Simulation summary

r²SCAN gives a sheet of ZrTiSe3Te (remark: doubtful: it includes the strain energy of another functional's geometry) a formation energy of -1.26 eV/atom.

LDA predicts that Na3CaYSe4 [P-43m, #215] (remark: doubtful: it includes the strain energy of another functional's geometry) has a formation energy of -1.23 eV/atom.

PBEsol predicts that TaCrN2 [P4/mmm] has a formation energy of -0.88 eV/atom.

r²SCAN predicts that MgZnAsCl [P3m1] has a formation energy of -0.67 eV/atom.